r2SCAN gives an ordered alloy with niobium at a site fraction x = 1/16 on the ruthenium sublattice of Ru (P63/mmc) (neutral Ru15Nb supercell, space group P-6m2) (remark: good to about 1 Å³) a (V_alloy − V_host) per Nb atom of 3.9 Å³.